Calculated properties

Calculations on Mo6HfS8 (space group P1) with r2SCAN meta-GGA yield an energy of formation of -1.0 eV/atom.
Calculations on Ta2Ca4O9 (space group P-3c1) with r2SCAN meta-GGA yield a lattice thermal conductivity along a at 300 K by the Boltzmann equation in r2SCAN of 4.74 W/(m K), a lattice thermal conductivity along b at 300 K by the Boltzmann equation in r2SCAN of 4.74 W/(m K), a lattice thermal conductivity along c at 300 K by the Boltzmann equation in r2SCAN of 5.08 W/(m K), a free path beyond which half of the heat is carried at 300 K by the Boltzmann equation in r2SCAN of 44.0 nm, a mean lattice thermal conductivity with one isotope of each element at 300 K by the Boltzmann equation in r2SCAN of 4.90 W/(m K) and a share of the heat-carrying phonons' scattering that is by four-phonon collisions at 300 K by the Boltzmann equation in r2SCAN of 3.8 %.
Calculations on PtCuO2 (space group Pmna) (temperature: 300) with r2SCAN+U (remark: without scattering by spins) yield a lattice thermal conductivity in its best direction at 300 K by the Boltzmann equation in r2SCAN+U of 57.35 W/(m K), a mean lattice thermal conductivity with one isotope of each element at 300 K by the Boltzmann equation in r2SCAN+U of 52.68 W/(m K), a lattice thermal conductivity along a at 300 K by the Boltzmann equation in r2SCAN+U of 57.35 W/(m K), a lattice thermal conductivity along b at 300 K by the Boltzmann equation in r2SCAN+U of 41.67 W/(m K) and a lattice thermal conductivity along c at 300 K by the Boltzmann equation in r2SCAN+U of 55.36 W/(m K).
With Boltzmann equation in r2SCAN, we obtain for IrSc2O6 (space group P4_2/mnm) (remark: without scattering by spins) a ratio of the best direction's lattice thermal conductivity to the worst's at 300 K by the Boltzmann equation in r2SCAN of 1.06, a lattice thermal conductivity in its worst direction at 300 K by the Boltzmann equation in r2SCAN of 13.27 W/(m K) and a mean lattice thermal conductivity in r2SCAN at 300 K of 13.6 W/(m K).
Calculations on Al7Ga4NaO16 (space group P6_3/mmc) with r2SCAN meta-GGA yield a volume of 11 Å³/atom.
With r2SCAN meta-GGA, we obtain for Fe2Mo2V2Si5 (space group Ibam) a density of 6.51 g/cm³, an energy above competing phases of 42 meV/atom, a cohesive energy of 5.25 eV/atom and a states at Fermi level of 0.63 per eV per atom.
With strained cells' levels (r2SCAN, without spin-orbit coupling), we obtain for Zn4GeO6 (space group I-42d) (temperature: 300, bands: hse06, carriers: electrons, doping: 19) an electrons' deformation potential of 3.5 eV.
Calculations on the Ti4GeB2N2 (10-12) surface (space group P-6m2) with r2SCAN meta-GGA yield a surface energy of 2.1 J/m2.
With r2SCAN+rVV10, we obtain for the PtTl2As4Se8 (011) surface (space group P-1) an ionization energy of 5.2 eV.
Calculations on AlSb3O6 (space group P2_1) with r2SCAN+rVV10 yield a shear modulus of 23 GPa and a Young's modulus of 57 GPa.
With Boltzmann equation in the hybrid HSE06, we obtain for GaAlF6 (space group R-3) (temperature: 300) a mean lattice thermal conductivity at 300 K by the Boltzmann equation in HSE06 of 8.58 W/(m K), a lattice thermal conductivity in its worst direction at 300 K by the Boltzmann equation in HSE06 of 7.82 W/(m K), a ratio of the best direction's lattice thermal conductivity to the worst's at 300 K by the Boltzmann equation in HSE06 of 1.29, a mean width of the phonons, as a share of their frequency, at 300 K by the Boltzmann equation in HSE06 of 1.84 % and a share of the lattice thermal conductivity that is tunnelling between modes at 300 K by the Boltzmann equation in HSE06 of 5.10 %.
With r2SCAN meta-GGA, we obtain for Mn12Dy11C18 (space group I-43m) a shear modulus of 99 GPa and a Young's modulus of 244 GPa.
Calculations on half-Heusler BiPtLu with r2SCAN+rVV10 yield an energy of formation of -1.1 eV/atom.
With HSE06 hybrid DFT, we obtain for CdMg4Sb10 (space group I4_1) a computed least direct gap of 1.39 eV.
With r2SCAN meta-GGA, we obtain for Ti9Sc8ZnN18 (space group P4/mmm) a contrast of the reflectance between polarisations at 633 nm of 15 points, a mean ε2 of the transitions between bands from 800 to 2500 nm of 3.1, a mean absorption of a small sphere in water from 700 to 1350 nm of 25.2 μm² per μm³ and a mean absorption of a small sphere in water from 400 to 700 nm of 12.0 μm² per μm³.
Calculations on GaSbCl6 (space group P21/c) with HSE06+D3 yield an energy of formation of -1.2 eV/atom.
With r2SCAN meta-GGA, we obtain for Pb2In6Ni8TiZr5Hf2Li6 (space group Cm) (remark: without scattering by electrons) a mean lattice thermal conductivity with one isotope of each element at 300 K by the Boltzmann equation in r2SCAN of 0.84 W/(m K).
With strained cells' levels (r2SCAN, without spin-orbit coupling), we obtain for Mg3CdSb8 (space group P1) a holes' deformation potential of 0.7 eV.
Calculations on ZnHgSe2 (space group P4_122) with r2SCAN meta-GGA yield an energy of formation of -0.5 eV/atom.
Calculations on Ti4O7 (space group P1) (gap: own, wavelength: 589, thickness: 30) with r2SCAN+U with independent particles and r2SCAN+U's gap, where absorption reaches 1 per μm (remark: by direct transitions alone, 0.06 eV above the indirect gap) yield a photon energy at which absorption reaches 1 per μm of 0.72 eV.
With r2SCAN+U, we obtain for MoNbO4 (space group I4_1md) a computed band gap of 1.6 eV.
Calculations on NbHfSr2O6 (space group C2/m) with r2SCAN meta-GGA yield an energy of formation of -3.3 eV/atom.
Calculations on Ge3O3N2 (space group Cmc2_1) with r2SCAN meta-GGA yield a density of 4.42 g/cm³, an energy above competing phases of 67 meV/atom and a cohesive energy of 4.74 eV/atom.
With Boltzmann equation in PET-MAD, on a structure that the potential relaxed and DFT didn't, we obtain for K2B2OS4 (space group Pbcn) (temperature: 300) a mean width of the phonons, as a share of their frequency, at 300 K by the Boltzmann equation in a learned potential of 9.39 %.